Simulation summary

With TASK on r2SCAN geometries, we obtain for Ta-doped ZnO (P63mc, 1.39% of Zn sites substituted, 5.9×10²⁰ cm⁻³) (periodic array of neutral dopants, at the undoped r2SCAN lattice, site symmetry 3m, no spin-orbit coupling) (remark: not checked against measurements; another form is close in energy, and other methods may prefer it) a mean energy of the lowest Ta d level in the conduction band (above the valence band edge) of 4.31 eV, a bottom of the lowest Ta d level in the conduction band (above the valence band edge) of 4.09 eV, a top of the lowest Ta d level in the conduction band (above the valence band edge) of 4.85 eV, a filling of the lowest Ta d level in the conduction band of 0.0 % and a share on Ta of the lowest Ta d level in the conduction band of 46 %.